Calculated properties

compound	system	theory	remark	result
reaction Rh(C2H4)2(Cp)* → Rh(C2H4)2* + (Cp)* on Rh(211) precovered with 7.3 CO per nm²	supercell area of 1.78 nm²	harmonic transition-state theory on r²SCAN+rVV10//rev-vdW-DF2	the same calculation in rev-vdW-DF2 missed its lab check on clean surfaces' barriers; an adsorbate's ring lies on the surface, and has nearly left its metal; an adsorbed state may be short-lived; only an estimate, as no saddle converged; the slab's lower magnetic state isn't used; may be too fast, as any rise to the separated fragments isn't counted	decadic logarithm of the forward rate coefficient in s⁻¹ at 200 °C 13.0; decadic logarithm of the forward rate coefficient in s⁻¹ at 300 °C 13.1; decadic logarithm of the forward rate coefficient in s⁻¹ at 400 °C 13.1
reaction Ir(hfac)(CO)2* → Ir(hfac)(CO)* + CO* on Ir(111) precovered with 6.2 CH3 per nm²	1.61 nm² cell, hfac: hexafluoroacetylacetonate	harmonic transition-state theory on optB88-vdW//rev-vdW-DF2	the same calculation in rev-vdW-DF2 missed its lab check on clean surfaces' barriers; may be too fast, as any rise to the separated fragments isn't counted	decadic logarithm of the forward rate coefficient in s⁻¹ at 200 °C 10.0; decadic logarithm of the forward rate coefficient in s⁻¹ at 300 °C 10.5; decadic logarithm of the forward rate coefficient in s⁻¹ at 400 °C 10.9; log10 of the reactive sticking coefficient at 300 °C, neglecting site blocking by the layer 0.0
the reaction Ru(dmbd)(CO)3* → Ru(CH3C(CH)C(CH2)CH3)(CO)3* + H* on Ru(10-15)	dmbd: 2,3-dimethylbutadiene	harmonic transition-state theory on RPBE//rev-vdW-DF2	it probably has a faster way to split	decadic logarithm of the forward rate coefficient in s⁻¹ at 200 °C 8.2; decadic logarithm of the forward rate coefficient in s⁻¹ at 300 °C 9.1; decadic logarithm of the forward rate coefficient in s⁻¹ at 400 °C 9.8; log10 of the reverse rate constant in s⁻¹ at 300 °C, per site at unit coverages -1.2; log₁₀ of the surface reaction probability per collision from the gas phase at 300 °C 0.0
reaction MoCp(CO)2(NO)* → Mo(CO)2(NO)* + (Cp)* on Mo(110) precovered with 9.1 NH per nm²	supercell area of 1.75 nm²	harmonic transition-state theory on rev-vdW-DF2	this method missed its lab check on clean surfaces' barriers; the layer has a lower arrangement that the search missed; the layer rearranges into a higher form than its reference, and a lower one may exist; a lower path may have been missed; DFT didn't follow the whole path; may be too fast, as any rise to the separated fragments isn't counted	decadic logarithm of the forward rate coefficient in s⁻¹ at 200 °C -28.4; decadic logarithm of the forward rate coefficient in s⁻¹ at 300 °C -20.7; decadic logarithm of the forward rate coefficient in s⁻¹ at 400 °C -15.3; log10 of the reactive sticking coefficient at 300 °C, neglecting site blocking by the layer 0.0